NiAl in Pm-3m, tensile axis ∥ [210], all other σ<sub>ij</sub> = 0 by PBEsol (remark: not checked against measurements; in r2SCAN an instability sets in before the peak) => engineering strain corresponding to the ideal tensile strength 40 %
TaAl3 in I4/mmm, D022 structure, in tension along [100], other stresses relaxed by PBEsol (remark: not checked against measurements; in r2SCAN an instability sets in before the peak) => engineering strain corresponding to the ideal tensile strength 13.8 %
BeO in P6<sub>3</sub>mc, wurtzite, uniaxial tension along [2-1-10], all other stress components relaxed by PBEsol (remark: not checked against measurements; in r2SCAN an instability sets in before the peak) => engineering strain corresponding to the ideal tensile strength 27.5 %
GaAs in F-43m, ordered substitutional alloy with N occupying 1/8 of the As sites, Ga<sub>8</sub>As<sub>7</sub>N (F-43m), uncharged cell, stretched in the [111] direction with all other strains free to relax by r2SCAN (remark: not checked against measurements; the structure may change to another form before the highest stress; earlier instabilities weren't tested) => engineering strain corresponding to the ideal tensile strength 19.1 %, relative change in ideal tensile strength (ITS) compared with the undoped material -18.8 %